Calculated properties

formula  symmetry  case  functional  remark  emission width at 0 K (electron capture at charge -2) [eV]  emission width at 0 K (hole capture at charge -3) [eV]
zincblende aluminium arsenide  F-43m, cubic  missing Al atom (VAl), μ_tot(q = -2) = 1 μB, μ_tot(q = -3) = 0 μB  DD-r²SCAN  such values missed their lab check  0.20  0.15